{"formula": "monoclinic HfO2", "case": "H interstitial defect neighboring substitutional C on the O site", "xc": "r2SCAN", "transition level above valence band (+3/+1) [eV]": 1.72, "transition level above valence band (+1/-1) [eV]": 2.07, "transition level above valence band (-1/-3) [eV]": 4.29}
{"formula": "Ta2O5", "sg": "Cm", "case": "H interstitial defect", "xc": "r²SCAN with HSE06 band edges", "remark": "further charges may be stable", "transition level above valence band (+1/-1) [eV]": 3.64, "transition level below conduction band (+1/-1) [eV]": 1.00}
{"formula": "BiAl2S4", "sg": "P4/nnc", "case": "H interstitial defect", "xc": "HSE06", "remark": "further charges may be stable", "transition level above valence band (+1/-1) [eV]": 2.28, "transition level below conduction band (+1/-1) [eV]": 1.10}
{"formula": "La4SiO8", "sg": "Pnma", "case": "substitutional Cr on the La site, 4c (0.01, 0.25, 0.01)", "xc": "r²SCAN with HSE06 band edges", "transition level above valence band (0/-1) [eV]": 3.22, "transition level below conduction band (0/-1) [eV]": 2.48, "transition level above valence band (-1/-2) [eV]": 5.12, "transition level below conduction band (-1/-2) [eV]": 0.58, "transition level above valence band (-2/-3) [eV]": 5.44, "transition level below conduction band (-2/-3) [eV]": 0.26}
{"formula": "GaAl3Sb4", "sg": "P-43m", "case": "substitutional C on the Sb site", "xc": "r²SCAN+rVV10 with HSE06 band edges", "transition level above valence band (0/-1) [eV]": 0.04, "transition level below conduction band (0/-1) [eV]": 1.08}
{"formula": "Ba2HfO4", "sg": "I4/mmm", "case": "F on O's site, site 4e at 0 0 0.16", "xc": "HSE06", "transition level above valence band (+1/0) [eV]": 4.85, "transition level below conduction band (+1/0) [eV]": 0.00}
{"formula": "TiO2-B", "case": "substitutional F on the O site, crystallographic site 4i, (x, y, z) = (0.13, 0, 0.5)", "xc": "HSE06", "remark": "further charges may be stable", "transition level above valence band (+1/0) [eV]": 3.83, "transition level below conduction band (+1/0) [eV]": 0.55}
{"formula": "CaC2", "sg": "I4/mmm", "case": "vacant C site", "xc": "HSE06", "transition level above valence band (+1/0) [eV]": 1.57, "transition level below conduction band (+1/0) [eV]": 1.04}
{"formula": "norsethite BaMg(CO3)2", "sg": "R-3c", "case": "substitutional La on the Ba site", "xc": "HSE06", "remark": "further charges may be stable", "transition level above valence band (+1/-1) [eV]": 4.85, "transition level below conduction band (+1/-1) [eV]": 1.42, "transition level above valence band (-1/-2) [eV]": 5.75, "transition level below conduction band (-1/-2) [eV]": 0.52, "transition level above valence band (-2/-3) [eV]": 5.77, "transition level below conduction band (-2/-3) [eV]": 0.51}
{"formula": "inverse spinel Zn2SnO4", "sg": "P4_122", "case": "vacant Zn site, 4a position with (x, y, z) = (0, 0.22, 0)", "xc": "r²SCAN with HSE06 band edges", "transition level above valence band (+2/+1) [eV]": 0.68, "transition level below conduction band (+2/+1) [eV]": 2.58, "transition level above valence band (-1/-2) [eV]": 1.49, "transition level below conduction band (-1/-2) [eV]": 1.77}
{"formula": "PbTiO3", "sg": "C2/c", "case": "substitutional F on the O site, 8f site, fractional coordinates 0.14, 0.22, 0.85", "xc": "HSE06", "transition level above valence band (+1/0) [eV]": 3.27, "transition level below conduction band (+1/0) [eV]": 0.58}
{"formula": "Ca3Ge2P4", "sg": "P2_1/c", "case": "H interstitial defect", "xc": "HSE06", "transition level above valence band (+1/-1) [eV]": 1.17, "transition level below conduction band (+1/-1) [eV]": 0.20}
{"formula": "BaSbO2Cl", "sg": "Cmcm", "case": "substitutional F on the O site", "xc": "HSE06", "remark": "further charges may be stable", "transition level above valence band (+1/-1) [eV]": 2.82, "transition level below conduction band (+1/-1) [eV]": 1.16}
{"formula": "wurtzite AlN", "case": "substitutional O on the N site", "xc": "r2SCAN", "transition level above valence band (+1/-1) [eV]": 4.61}
{"formula": "Sr2SnS4", "sg": "Ama2", "case": "Sn on Sr's site, site 4b at 0.25 0.19 0.46", "xc": "HSE06", "remark": "further charges may be stable", "transition level above valence band (+2/0) [eV]": 0.91, "transition level below conduction band (+2/0) [eV]": 2.70}
{"formula": "m-ZrO2", "case": "substitutional C on the O site", "xc": "HSE06", "remark": "C_O(+6) may not be converged; the host may rearrange around C_O(+4)", "transition level above valence band (+6/+4) [eV]": 2.47, "transition level below conduction band (+6/+4) [eV]": 2.73}